DFT results

Crystal  Space group  Case  Functional  Remark  Result
Si-doped rutile TiO2 (1 Si replacing Ti in 8 formula units)  -  (110) layer locked in plane to the RuO2 lattice, P1 space group, parent rutile cell with b ≥ a  PBEsol on r2SCAN+rVV10 geometries  not checked against measurements; for one orientation of the dopants  mean O Born charge Z* parallel to a -2.94 e; mean Born effective charge Z*_bb of O -2.95 e; mean Born effective charge Z*_cc of O -3.30 e
In atom occupying the N lattice site of a freestanding h-BN single layer  -  -  HSE06 hybrid DFT  not checked against measurements  formation energy when neutral (from solid In and N2 gas) 8.70 eV
NbOsTe4  Pmn21  r2SCAN structure, axes a < b < c  HSE06 hybrid DFT  without dispersion, so weakly bound layers or chains may lie too far apart  ballistic conductance per unit area across the (001) plane 0.0541 ×10¹⁵ S/m²; ballistic conductance per unit area across the (100) plane 0.212 ×10¹⁵ S/m²; ballistic conductance per unit area across the (010) plane 0.0886 ×10¹⁵ S/m²; ballistic conductance per unit area across the (110) plane 0.204 ×10¹⁵ S/m²; ballistic conductance per unit area across the (101) plane 0.205 ×10¹⁵ S/m²; ballistic conductance per unit area across the (011) plane 0.0806 ×10¹⁵ S/m²
amorphous indium gallium zinc oxide with an atomic ratio of In:Ga:Zn = 5:1:6  -  O atom (bonded to 3 In and 1 Zn; 3.89 Å from the defect) at an O vacancy holding two H (charge +2; as one H on metal and a hydroxyl; the missing O was bonded to 1 In and 3 Zn; nearest metals Zn at 1.8 Å, In at 2.0 Å, Zn at 2.4 Å, Zn at 2.4 Å and In at 3.6 Å)  HSE06 on r2SCAN geometries  such values missed their lab check; a learned potential made the glass; includes a lasting rearrangement of the glass  ¹⁷O C_Q 2.83 MHz
OH-terminated amorphous SiO2 (4.1 OH nm⁻²)  -  surface Si atom (bonded to H and 3 O; 3.5 Å below the adsorbate-free surface's top heavy atom) beside reacted SiH3(NiPr2) (split into C6H16NSi (on O) and H (on Si)), surface coverage 0.69 nm⁻²  r2SCAN on r2SCAN+rVV10 geometries  one small patch, and a learned potential made the glass; the surface is metastable, as it has a lower form; other products may be lower  initial-state Bader charge of Si (no core hole) 3.09 e; net Bader charge of the core-ionized silicon atom, core-hole charge included 3.06 e
gas-phase reaction SiCl3(NMe2) → SiHCl3 + MeN=CH2  -  -  ωB97M(2)//PBE0-D3(BJ)  not checked against measurements  single-step barrier height in enthalpy at 298 K 323.7 kJ mol⁻¹
solid Ce(C5HMe4)3 (C5HMe4 has SMILES Cc1c(C)c(C)[cH-]c1C)  -  R-3 phase, molecular solid, 2 formula units in each primitive cell  rev-vdW-DF2  this method missed its lab check on differences between like compounds; this functional's sublimation energies depend on the pseudopotentials  electronic sublimation energy (no vibrational corrections) 154.3 kJ mol⁻¹; molar sublimation enthalpy Δ_subH_m(298 K) 150.2 kJ mol⁻¹; ΔE (crystal → unrelaxed gas-phase molecules) 158.0 kJ mol⁻¹; negative of the intramolecular strain energy in the crystal -3.7 kJ mol⁻¹
zinc-blende GaAs  F-43m  interstitial H, charge 0, spin 1/2, about C3v symmetry, nucleus: Ga with 4 As at 2.43 to 2.46 Å, 6.8 Å from the atom with the most spin, mean of 3 alike  HSE06 hybrid DFT  this charge is never the stable one; the isotropic part lacks core polarization  gallium-69 hyperfine parameter along the principal axis of weakest coupling 60.2 MHz; ⁶⁹Ga A-tensor eigenvalue of intermediate magnitude 61.6 MHz; principal value of A(⁶⁹Ga) with the greatest magnitude 66.7 MHz
bare Mo(110)  -  Cl atom (bonded to Si, and to Mo of the surface) of intact adsorbed SiH2Cl2, coverage 0.89 per nm²  RPBE ΔSCF on r2SCAN+rVV10 geometries  not checked against measurements; at best metastable, as a reacted form is lower  Cl 2p3/2 binding energy shift relative to Cl bonded to Si in gas-phase SiH2Cl2 (work function of the adsorbate-free surface added) -3.04 eV
decomposition of adsorbed CH3CO to adsorbed CH3 and adsorbed CO on the Ru(0001) surface  -  -  r2SCAN+rVV10//rev-vdW-DF2  the same calculation in rev-vdW-DF2 missed its lab check  transition-state energy relative to the adsorbed reactant 0.83 eV
1L-ZrSe2 on polar 1L-In2S3 (α-In2Se3 type)  -  1×1 on 1×1 supercell, polar layer strained to match, polarization pointing away from ZrSe2, which sits on the sixfold-coordinated side  optB86b-vdW  not checked against measurements; rough, as the gap is nearly or fully closed  VB edge position relative to E_vac on the upper side -5.714 eV; conduction band edge E_c relative to the vacuum level on the upper side -5.623 eV
the gas-phase reaction Mo(PhEt)2 → Mo(cyclo[C(CH2)CHCHCHCHCH])(PhEt) + CH3  -  PhEt: ethylbenzene  optB88-vdW//PBE0-D3(BJ)  not checked against measurements  ΔH_rxn at 298 K 296.1 kJ mol⁻¹
ligand-exchange pathway from TiBr4 + AlH3 to TiHBr3 + AlH2Br in the gas phase  -  -  PBE0-D3(BJ)//ωB97X-D3(BJ)  not checked against measurements  heat of reaction ΔH at 298 K 15.8 kJ mol⁻¹
wurtzite AlN  -  Si at an interstitial site, q = +4, defect density 1×10²⁰ cm⁻³, without phonon-carrier scattering, orientational average  HSE06 (partly with r2SCAN force constants) + T-matrix and Boltzmann transport  the same calculation in r2SCAN missed its lab check on dopants that give free carriers; the defect's scattering is probably a little low; rough, as an atom is too loosely held to be harmonic  loss of lattice thermal conductivity (LTC) at 300 K 69 %; 300 K thermal resistivity rise due to defects 6.6 m K/kW
polar orthorhombic (Pca21) Hf0.5Zr0.5O2 with La on 3.12% of the cation sites, Gd on 3.12% of the cation sites and compensating vacancies on 1.56% of the O sites  -  stress-free, one quasi-random Hf15Zr15LaGdO63 cell  r2SCAN meta-GGA  not checked against measurements  arithmetic mean of the Voigt and Reuss bulk moduli 201 GPa; polycrystalline shear modulus in the Hill approximation 102 GPa
isolated Al atom on suspended pristine single-layer h-BN  -  transition-state structure for through-plane migration across the sheet  r2SCAN+rVV10  -  distance of the atom from the monolayer mid-plane 1.44 Å; QTAIM charge of Al 1.87 e; Al magnetic moment (Hirshfeld) 0.42 μ_B; total spin magnetic moment 1 μ_B; minimum Al–N separation 1.90 Å; minimum Al–B separation 2.08 Å
OH on the rutile TiO2 (110) surface, bare  -  0.87 intact molecules per nm²  HSE06-D3//r2SCAN+rVV10  not checked against measurements; the program warned about an electronic state; a self-trapped state could be lower; the gap nearly closes, so it's sensitive to the cell and method; depends on the slab's thickness; a bond of the surface opens  electronic adsorption energy ΔE_ads, exothermic negative -0.54 eV
V2N  P-31m, trigonal  vacancy-mediated migration of Al, at a V lattice site with a paired V vacancy, rich limits bounded by the pure elements or by spontaneously forming vacancies, no competing compounds included  optB86b-vdW on r2SCAN geometries  the same calculation in r2SCAN missed its lab check; diffusion in real samples may be far faster  activation energy of diffusion with equilibrium vacancies, V-rich 5.32 eV; activation energy of diffusion with equilibrium vacancies, N-rich 3.68 eV
WC-type TaN  -  W substituting for Ta  RPBE  not checked against measurements  V_rel -1.7 Å3; biaxial strain coefficient of the formation energy, (001) plane, tensile strain positive 52 meV/%; formation energy change per unit tensile strain under [100] uniaxial stress 18 meV/%
wurtzite GaN  -  Pb substituting for Ga, global-minimum configuration found for each charge state  HSE06 hybrid DFT  not checked against measurements  minimum eigenvalue of the elastic dipole tensor P(q = -1), electron chemical potential at the VBM (positive for a defect that expands the host) 19.1 eV; elastic dipole tensor, middle principal component, q = -1, E_F at VBM, positive if the defect expands the lattice 19.1 eV; P_max(q = -1, E_F = E_VBM), largest eigenvalue of the elastic dipole tensor (positive = expansion) 23.4 eV
polar dissociation of an isolated ZnCl2(OH2) molecule to ZnCl2⁻ and H2O⁺ by electron impact  -  -  B2GP-PLYP-D3(BJ)//ωB97X-D3(BJ)  not checked against measurements  thermodynamic energy threshold E_thr at 0 K 11.93 eV
aqueous Ga-As scission with H3PO4 as the etching species (Ga(OH)2(H2O)-AsH2 cluster for GaAs)  -  3 additional explicit water molecules, 1 M etchant, pathway in which the metal first binds the incoming group  ωB97M-V/SMD//B3LYP-D4  this method missed its lab check; includes the metal's uptake of water; the metal may hold too few waters  free energy of the pre-reaction complex with respect to the isolated reactants at 25 °C -16.2 kJ mol⁻¹; ΔG‡(TS1) vs. separated reactants (Ga–O formation, 25 °C) 9.5 kJ mol⁻¹; Gibbs free energy of the first intermediate (bond intact, new non-water ligand on the metal) relative to the separated reactants at 25 °C -35.5 kJ mol⁻¹; TS2 free energy vs. free reactants (2 H transfers, 25 °C) 37.5 kJ mol⁻¹; ΔG(separated reactants → Int2) at 25 °C, with the bond still intact and a new ligand other than water on the metal 4.7 kJ mol⁻¹; Gibbs free energy change from the separated reactants to the product complex at 25 °C -17.0 kJ mol⁻¹
gas-phase ion-pair formation e⁻ + n-C3F7 → C3F6⁺ + F⁻ + e⁻  -  parent molecule: heptafluoropropyl radical  B2GP-PLYP-D3(BJ)//ωB97X-D3(BJ)  not checked against measurements  thermodynamic energy threshold E_thr at 0 K 9.54 eV
reaction cyclo[CCCHCHCHCH]* → CCHCHCHCHC* on Si-terminated C54-TiSi2(111)  -  -  RPBE//rev-vdW-DF2  not checked against measurements  reaction energy with each species adsorbed separately 1.25 eV